Within r2SCAN+rVV10, AlMe2(OiPr) adsorbed on fluorinated rutile TiO2(110), with 5.2 terminal F and 5.2 bridging F per nm² (coverage 0.87 × 10¹⁴ cm⁻², molecular state) (remark: the surface is metastable, as it has a lower form; at best metastable, as a reacted form is lower in r2SCAN+rVV10; a bond of the surface opens) is found to have a d_min(O_ads-Ti_surf) of 1.90 Å, a d_min(Al_ads-F_surf) of 1.77 Å, a largest change in Al–O bond distance upon adsorption of 0.229 Å, a largest change in C–O bond distance upon adsorption of 0.077 Å and a largest change in Al–C bond distance upon adsorption of 0.011 Å.